DFT results

## As2 La4 O4 P2 Pd1 Pt3 (space group Fmm2, No. 42)
r2SCAN meta-GGA results
E_form: -2.12 eV atom⁻¹

## Co8 Mo1 (space group I4/mmm, No. 139)
BEEF-vdW results
remark: doubtful: it includes the strain energy of another functional's geometry
E_form: 0.10 eV atom⁻¹

## ordered In0.8Al0.2N (space group I-4m2, No. 119)
SCAN results
remark: doubtful: it includes the strain energy of another functional's geometry
E_form: -0.36 eV atom⁻¹

## silicon telluride (space group P-31m, No. 162)
r2SCAN+rVV10 results
E_form: 0.01 eV atom⁻¹
expt.: Si2Te3 (P-31c): formation enthalpy -18.6 kcal/mol (298 K)

## tin selenide (space group P2_1/m, No. 11), 2D sheet, thickness 1 layer
DFT-LDA results
E_form: -0.26 eV atom⁻¹

## Ca2MnBr6 (space group C2/m)
rVV10 results
E_form: -1.88 eV atom⁻¹

## CuCd2AlS4 (space group I-4)
r2SCAN meta-GGA results
E_form: -0.88 eV atom⁻¹

## scandium vanadate (space group Cmcm, No. 63)
GAM results
E_form: -2.51 eV atom⁻¹

## Gd2Te3 (space group Pnma)
GGA-PBEsol results
E_form: -1.47 eV atom⁻¹

## Ga1 Ir2 Ti8 (space group C2/m, No. 12)
HSE06 hybrid DFT results
remark: doubtful: it includes the strain energy of another functional's geometry
E_form: -0.53 eV atom⁻¹

## C7 Ge6 Hf1 (space group Imm2, No. 44)
r2SCAN meta-GGA results
E_form: 0.27 eV atom⁻¹

## Ag1 Al1 Ga1 Pt3 (space group Pmc2_1, No. 26)
WC results
remark: doubtful: it includes the strain energy of another functional's geometry
E_form: -0.52 eV atom⁻¹

## Co8 Mn4 Ta3 V1 (space group Pm-3m, No. 221)
GGA-PBEsol results
E_form: -0.11 eV atom⁻¹

## Ca1 Cu3 Ge4 O12 (space group Im-3, No. 204)
HSE06 hybrid DFT results
E_form: -1.55 eV atom⁻¹

## Mg2 Ni1 S4 (space group Cmmm, No. 65)
DFT-LDA results
E_form: -1.11 eV atom⁻¹

## GaAl5P4As2 (space group P3m1)
DFT-LDA results
remark: doubtful: it includes the strain energy of another functional's geometry
E_form: -0.52 eV atom⁻¹

## In1 La3 Mn1 S7 (space group P6_3, No. 173)
r2SCAN meta-GGA results
remark: not the ground state
E_form: -1.95 eV atom⁻¹

## O8 Sr1 V3 (space group C2/m, No. 12)
HSE06 hybrid DFT results
remark: doubtful: it includes the strain energy of another functional's geometry
E_form: -2.67 eV atom⁻¹

## Hf2ZrCoNi2Al3 (space group Amm2)
GGA-PBEsol results
E_form: -0.62 eV atom⁻¹

## Ca8 Ga2 Si1 (space group C2/m, No. 12)
HSE06 hybrid DFT results
remark: doubtful: it includes the strain energy of another functional's geometry
E_form: -0.28 eV atom⁻¹

## 12R-Ba4ZrRu3O12
BEEF-vdW results
remark: doubtful: it includes the strain energy of another functional's geometry
E_form: -2.27 eV atom⁻¹

## La5 Pb3 Zn1 (space group P6_3/mcm, No. 193)
r2SCAN meta-GGA results
E_form: -0.69 eV atom⁻¹

## Au3 Ba2 Ga3 Sr1 Zn6 (space group Fmm2, No. 42)
GGA-PBEsol results
E_form: -0.42 eV atom⁻¹

## kagome-staircase nickel orthovanadate
GGA-PBEsol results
E_form: -1.63 eV atom⁻¹

## Cd1 Cs2 K2 P2 (space group R-3m, No. 166)
GGA-PBEsol results
E_form: -0.34 eV atom⁻¹

## Ga2 Ni1 Y1 (space group Cmcm, No. 63)
r2SCAN meta-GGA results
E_form: -0.71 eV atom⁻¹

## ordered MgTe0.25S0.75 (space group Amm2, No. 38)
PET-MAD-S 1.6+D3(BJ) (machine-learned potential) results
E_form: -1.49 eV atom⁻¹

## Al1 Hf1 Zr4 (space group Amm2, No. 38)
PET-OMAD-S (machine-learned potential) results
E_form: -0.15 eV atom⁻¹

## As1 B4 P2 Sb1 (space group R3m, No. 160)
DFT-LDA results
remark: doubtful: it includes the strain energy of another functional's geometry
E_form: -0.04 eV atom⁻¹

## B2 Fe3 (space group P4/mbm, No. 127)
PET-OMat-S (machine-learned potential) results
E_form: -0.30 eV atom⁻¹

## YPtAg2 (space group I4/mmm)
r2SCAN-L results
remark: doubtful: it includes the strain energy of another functional's geometry
E_form: -0.57 eV atom⁻¹

## CsKI2O6 (space group Pm)
SevenNet-0 (machine-learned potential) results
E_form: -1.03 eV atom⁻¹